Computed values

As2BaGeO8 (C2/m, monoclinic), -1% biaxial strain in the (001) plane / r2SCAN / min. optical phonon freq. at Γ (imag. as negative): 70.50 cm^-1 / direction-averaged optical dielectric constant: 3.121 / long-wavelength index of refraction (isotropic average): 1.767
CuGaIrMg (F-43m, cubic) / MACE-MPA-0 (machine-learned potential) / mean atomic volume: 14.4 A^3/atom
Heusler Co2GeMn / AM05 / mean atomic volume: 11.3 A^3/atom
MgMnO6Te (P312, trigonal) / HSE06 (remark: not the ground state) / E_form: -1.64 eV/atom